Calculated properties

formula & space group & theory & remark & result \\
\hline
In₂STe & P4/mmm & LDA+SOC & doubtful & mean magnitude of the group velocity on the Fermi surface 6.668 10⁵ m/s \\
Cu₂OSe & R3̄m & DFT (PBE) & - & volume 12.9 A^3/atom \\